Calculated properties

Formula, System, Functional, Remark, Mixing energy relative to isostructural W2MoS4Se2 and W2MoTe4Se2 sheets [meV/atom]
MoW2Te3SSe2, nanosheet, PET-MAD-S 1.6+D3(BJ) (machine-learned potential), -, 22.18
MoW2TeS3Se2, nanosheet, WC, doubtful: it includes the strain energy of another functional's geometry, 2.686